DFT results

rutile nickel dioxide was studied in rVV10+SOC, where its net moment equals 0.16 μB/atom.
FeRuCo16 [C2/m] was studied in HISS, where its net moment equals 2.00 μB/atom.